Calculated properties

In3NAsSb (P3m1) (-0.5% uniaxial strain along [1-100]) was studied in DFT-r2SCAN (remark: doubtful), where its total EPC strength λ equals 0.329 and its electron mean free path at room temperature equals 7.205 nm.

MnV$_2$S$_4$ (manganese vanadium sulfide) (P$\bar{1}$, triclinic) (with the lattice vectors of MnCr$_2$S$_4$) was studied in DFT-r2SCAN, where its net magnetization equals 0.00 Bohr magnetons per atom.